- BaAl2Ti2O8 [P-3], neutral O vacancy (3-fold site), 26-atom cell: hybrid DFT (HSE06) calculated largest energy gap near the Fermi level 3.164 eV, calculated highest occupied to lowest unoccupied eigenvalue gap 3.164 eV
- YHfSb [No. 129], Y$_{\mathrm{Hf}}^{0}$ center, 24-atom cell: revTPSS average DOS within approximately ±0.4 eV of the Fermi level 0.777 states/eV per atom
- ordered Sb$_{2}$Se$_{0.5}$Te$_{2.5}$ [No. 8], V$_{\mathrm{Te}}^{0}$ center (site 1 of 5), 30-atom cell: HSE06+D3 mean outward NN displacement Δr around the defect -0.132 Å, maximum host-atom displacement Δr$_{max}$ 0.420 Å
- Ag$_{2}$SnBiTe$_{4}$ [No. 10], Sb$_{\mathrm{Bi}}$ center, 1 in 4: DFT-PBEsol energy of substitution 0.18 eV
- CuTiGe [No. 62], As$_{\mathrm{Ge}}$ center, 12.5% As: DFT-PBEsol average DOS within approximately ±0.4 eV of the Fermi level 0.644 states/eV per atom
- Ge$_{2}$C [No. 119]: DFT-PBEsol average DOS within approximately ±0.2 eV of the Fermi level 0.068 states/eV per atom
- Ni$_{3}$SiGe$_{3}$ [No. 8]: DFT (r2SCAN) ρ 7.204 g/cm3, nearest-neighbor distance averaged over all atoms 2.375 Å, average bond length from Si to its 6 closest atoms 2.429 Å, average bond length from Ge to its 6 closest atoms 2.453 Å
- Mg6Pt5Ag, (001) film, about 14 Å thick ({101} on the underlying tetragonal axes), with In for the outermost Mg: hybrid DFT (HSE06) average DOS within approximately ±0.2 eV of the Fermi level 0.238 states/eV per atom
- Sr$_{2}$GaSbP(100) surface [No. 11], 7.0 Å film: mBEEF average DOS within approximately ±0.2 eV of the Fermi level 0.286 states/eV per atom
- VMnFeAl [F-43m], Ge substituting for Al, 1 in 8: DFT-PBEsol energy of substitution -0.18 eV
- CsKTeSe [No. 156]: DFT (r2SCAN) directionally averaged hole effective mass (harmonic mean) 1.889 m_e, G$_{H}$ 6.53 GPa, modulus of elasticity (Hill average) 16.83 GPa, C$_{11}$ 23.24 GPa, C$_{12}$ 12.60 GPa, C$_{13}$ 8.18 GPa
- HfZr2Rh2NiAl3 [Amm2]: hybrid DFT (HSE06) calculated E$_{g}$ 0.00 eV
- Ta$_{3}$Nb$_{4}$N$_{7}$ [No. 38], O$_{\mathrm{N}}$ center (site 1 of 7), 7.14% O: optB86b-vdW average DOS within approximately ±0.4 eV of the Fermi level 0.143 states/eV per atom
- Zn$_{2}$AlTe$_{4}$ [No. 111], Ni$_{\mathrm{Zn}}$ center, 1 in 8: DFT-PBEsol average DOS within approximately ±0.4 eV of the Fermi level 0.499 states/eV per atom
- Zr$_{4}$VN$_{4}$ [No. 87]: PET-OMat-S (machine-learned potential) E$_{form}$ -1.50 eV atom⁻¹
- Sc$_{2}$NiGa [No. 123], Ni$_{\mathrm{Ga}}^{0}$ center, 32-atom cell, from the pure elements: PET-OMat-S (machine-learned potential) ΔE$_{f}$ 0.40 eV
- SrCaMgAsSb(110) surface [No. 36], 8.7 Å film: PBEsol+D3 (remark: doubtful: it includes the strain energy of another functional's geometry) γ$_{surf}$ 1.04 J/m^2
- Au5Cu, (100) film, about 10 Å thick: BEEF-vdW work function Φ 5.09 eV
- RuPt [R-3m], (10-11) surface, 9.3 Å film: hybrid DFT (HSE06) calculated E$_{g}$ 0.00 eV
- AgZn$_{4}$(110) surface [No. 12], 10.5 Å film: hybrid DFT (HSE06) average DOS within approximately ±0.2 eV of the Fermi level 0.247 states/eV per atom
- Sn$_{2}$SiGeO$_{8}$ [No. 5], Sn$_{\mathrm{i}}^{0}$ center, 24-atom cell, from the pure elements: PBEsol+D3(BJ) (remark: doubtful: it includes the strain energy of another functional's geometry) ΔE$_{f}$ 0.44 eV
- Ta2RuSi2 [C2/m]: rev-vdW-DF2 calculated highest occupied to lowest unoccupied eigenvalue gap 0.000 eV
- alpha-LiN$_{3}$(010) surface, 8.2 Å film: hybrid DFT (HSE06) γ$_{surf}$ 0.16 J/m^2
- Sc3CoIn [P63/mmc], (10-10) surface, 5.9 Å film: hybrid DFT (HSE06) work function Φ 3.64 eV
- HfNb$_{2}$Mo$_{8}$ [No. 12]: MACE-MPA-0 (machine-learned potential) cell volume per atom 16.6 Å^3/atom
- In$_{6}$Al$_{7}$ [No. 166], Hg$_{\mathrm{In}}$ center (16-fold site), 1 in 24: r²SCAN+SOC (remark: doubtful) average DOS within approximately ±0.4 eV of the Fermi level 0.381 states/eV per atom
- Sn$_{2}$WMoS$_{8}$ [No. 187]: hybrid DFT (HSE06) calculated largest energy gap near the Fermi level 0.373 eV, calculated highest occupied to lowest unoccupied eigenvalue gap 0.373 eV
- Hf$_{6}$VAs$_{2}$(10-10) surface [No. 189], 6.4 Å film: DFT-PBEsol average DOS within approximately ±0.2 eV of the Fermi level 1.546 states/eV per atom
- NbRu2Al [Fm-3m], Au substituting for Nb, 1 in 8: SCAN average DOS within approximately ±0.4 eV of the Fermi level 0.250 states/eV per atom
- Ta$_{4}$PtNi [No. 124]: PET-OMat-S (machine-learned potential) C$_{44}$ 92.66 GPa, Poisson's ratio from the Hill-averaged bulk and shear moduli 0.325, longitudinal sound speed in the polycrystalline material 4.548 km/s, shear sound speed (polycrystalline) 2.316 km/s, Debye temperature Θ$_{D}$ from the average sound velocity 302.1 K
- Hf$_{3}$ZrC$_{2}$N$_{2}$ [No. 160], V$_{\mathrm{Hf}}^{0}$ center (site 3 of 3), 32-atom cell: r²SCAN+SOC average DOS within approximately ±0.4 eV of the Fermi level 0.163 states/eV per atom
- CsTiTeSe [No. 9]: PBEsol+DMFT largest long-lived d-shell local moment in the paramagnetic state 0.748 μB, maximum equal-time d-shell moment 1.616 μB, mass enhancement m*/m 2.271